Calculated properties

Compound  Symmetry  Case  Theory  Remark  Heat of formation [eV per atom]
α-tin monoxide  #129  2D slab, 1 layer  DFT (LDA)  doubtful: it includes the strain energy of another functional's geometry  -1.5